Computed values

crystal, case, theory, remark, ¹⁷O C_Q [MHz]
amorphous In2O3, "O atom (bonded to 4 In; 3.13 Å from the defect) (the higher in coupling of 2 such) at an O vacancy holding two H (charge 0; as two H on metals; the missing O was bonded to 4 In; nearest metals In at 1.8 Å, In at 2.4 Å, In at 2.5 Å, In at 3.1 Å and In at 3.7 Å)", LAK on r2SCAN geometries, such values missed their lab check; a learned potential made the glass, 1.84